Task: estimate the optPBE-vdW result for the (110) surface of Ti2GeSi3 [Pmm2] (9.0 Å film) (remark: doubtful).
Answer: density of electronic states g(E) within roughly 0.2 eV on either side of the Fermi level 0.659 states/eV per atom

Task: estimate the hybrid DFT (HSE06) result for Al2AgV [No. 123].
Answer: density of electronic states g(E) within roughly 0.4 eV on either side of the Fermi level 0.278 states/eV per atom

Q: What does SevenNet-l3i5 (machine-learned potential) give for the Ir_Ru defect in In3RuBa [No. 166] (sublattice concentration 1/7)?
A: The ΔE_sub is -0.59 eV.

Task: estimate the DFT (r2SCAN) result for Zn2MgSrSi2 (11-20) [No. 164] (d_slab = 4.2 Å).
Answer: surface energy γ 0.85 J m⁻²

Task: estimate the DFT (r2SCAN) result for Al substituting for Zn in AgZn2Ga [P4/mmm] (1 in 16) (remark: doubtful: the k-mesh, or the interpolation on it, may be too coarse).
Answer: density of electronic states g(E) within roughly 0.4 eV on either side of the Fermi level 0.273 states/eV per atom

Q: What does MS-PBEl give for a neutral Sn vacancy in Co3BSn [Pm-3m] (35-atom cell, from the pure elements) (remark: doubtful: it includes the strain energy of another functional's geometry)?
A: The energy of formation is 1.56 eV.

Task: estimate the WC result for CdBaAsF (1 0 0) [No. 129] (d_slab = 13.1 Å).
Answer: EA 2.25 eV

Task: estimate the DFT (r2SCAN) result for Al2In3NP4 [No. 8].
Answer: ΔEf -0.46 eV per atom

Q: What does DFT (r2SCAN) give for CsLi3Ta4S12 [Im-3]?
A: The ΔEf is -1.14 eV per atom.

Task: estimate the DFT (r2SCAN) result for the Ga_Al defect in BiAl2SbO8 [No. 65] (sublattice concentration 1/4).
Answer: lattice parameter a 6.399 Å, b-axis lattice constant 6.523 Å, unit-cell parameter c 6.221 Å, mean dopant-site bond length (CN = 6) 1.987 Å and volume change per atom 1.434 %

Q: What does hybrid DFT (HSE06) give for the Sn_P defect in SrPS3 [No. 14] (25% Sn-doped)?
A: The computed largest energy gap near the Fermi level is 2.580 eV, the computed highest occupied to lowest unoccupied eigenvalue gap is 0.912 eV, the cell spin magnetic moment is 1 μ_B and the largest atomic spin magnetic moment is 0.112 μ_B.

Q: What does HISS give for the (0 0 1) facet of strontium hexafluorogermanate (SrGeF6) [No. 225] (d_slab = 12.6 Å)?
A: The EA is 2.03 eV.

Q: What does DFT (PBEsol) give for ordered Cd0.2Hg0.8S (0 1 0) [No. 8] (d_slab = 6.2 Å)?
A: The ionisation energy is 5.58 eV.

Task: estimate the r2SCAN+rVV10 result for AgRuScY (1 1 0) [No. 99] (d_slab = 7.0 Å).
Answer: density of electronic states g(E) within roughly 0.2 eV on either side of the Fermi level 0.710 states/eV per atom

Task: estimate the N12 result for Pb substituting for Al in CuZn2AlS4 [I-42m] (1 in 5).
Answer: cell spin magnetic moment 0.926 μ_B and largest atomic spin magnetic moment 0.104 μ_B

Task: estimate the DFT (PBEsol) result for Al2Au2Dy (1 0 0) [No. 129] (d_slab = 4.3 Å).
Answer: surface energy γ 1.23 J m⁻²

Task: estimate the DFT (r2SCAN) result for the Si_P defect (site 3 of 3) in ordered Ga0.6Al0.4P [No. 5] (sublattice concentration 1/15).
Answer: ΔE_sub 2.43 eV

Task: estimate the DFT (r2SCAN) result for Zn2SrF6 (0 1 0) [No. 12] (d_slab = 8.0 Å).
Answer: ionisation energy 7.65 eV

Task: estimate the PET-OMat-S (machine-learned potential) result for the (1 0 1) facet of iron thioindate (FeIn2S4) [No. 121] (d_slab = 4.9 Å).
Answer: surface energy γ 0.28 J m⁻²

Task: estimate the r2SCAN+rVV10 result for the (110) surface of Sr4Mg3Zn2 [C2/m] (17.0 Å film).
Answer: work function Φ 2.65 eV

Q: What does hybrid DFT (HSE06) give for Sc2IrAl [P4/mmm] (remark: doubtful: it includes the strain energy of another functional's geometry)?
A: The ΔEf is -0.89 eV per atom.

Q: What does PBEsol+D3(BJ) give for ordered Mg0.2Hg0.4Zn0.4Se (1 0 0) [No. 119] (d_slab = 8.3 Å)?
A: The ionisation energy is 5.55 eV.

Task: estimate the hybrid DFT (HSE06) result for NiHf2 (1 0 0) [No. 140] (d_slab = 9.5 Å).
Answer: work function Φ 3.15 eV

Task: estimate the DFT (PBEsol) result for a (100)-oriented film of Al2InZn2 (roughly 10 angstroms thick, using the ordered phase's crystallographic axes, outermost indium atoms replaced by magnesium) (remark: doubtful).
Answer: density of electronic states g(E) within roughly 0.2 eV on either side of the Fermi level 0.482 states/eV per atom